Simulation summary

We ran r2SCAN on HSE06 geometries on a Mn–Sn defect pair (Mn(Ga)–Sn(Ga)) in GaN (gallium mononitride) (charge +1, spin 2, about C1 symmetry, nucleus: Ga with 4 N at 1.94 to 1.95 Å, 3.12 Å from the atom with the most spin, mean of 2 alike) (remark: the isotropic part lacks core polarization; in a test radical the isotropic part was over 25% off the all-electron value) and found that its ⁶⁹Ga isotropic hyperfine coupling is 16.8 MHz and its b(⁶⁹Ga) (axial hf term, A∥ = a + 2b) is 1.00 MHz.

When F on O's site next to Li on Ga's site in β-Ga2O3 (space group C2/m) (charge +2, spin 3/2, on the Ga site with 4 O at a mean 1.84 Å and the O site with 4 Ga at a mean 2.01 Å, about Cs symmetry, nucleus: Ga with 4 O at 1.82 to 1.89 Å, 3.55 Å from the atom with the most spin, mean of 2 alike) is calculated with PBEsol on HSE06 geometries (remark: the ground state is unsure; the isotropic part lacks core polarization), the ⁶⁹Ga isotropic hyperfine coupling is -23.9 MHz and the b(⁶⁹Ga) (axial hf term, A∥ = a + 2b) is 0.46 MHz.